Simulation summary

| Compound | Symmetry | Method | Remark | Magnetization M [Bohr magnetons per atom] |
|---|---|---|---|---|
| trigonal W₇Ti₃N₁₂ | P3̄1m | r2SCAN | the magnetic order is undecided | 0.0 |